Li8SnSiO8 [Amm2] by MACE-MPA-0 (machine-learned potential) (remark: without LO-TO splitting) => maximum zone-center phonon frequency (no LO-TO splitting) 830 cm⁻¹
NaLiMgZrSe4 [P2/m], -1.5% uniaxial strain along [100], other dimensions held by AK13 => direction-averaged hole mass mh (harmonic mean) 0.613 m₀
Rb2GeSe2O8 [R-3m, #166] by DSH => calculated E_gap 6.1 eV
GeV2C2Sn [I-4m2, #119] by LDA => D(E) averaged from about 0.2 eV below to about 0.2 eV above EF 0.743 states/eV per atom, DOS spin polarization near EF 67.18 %, highest spin moment of any atom 1.754 μ_B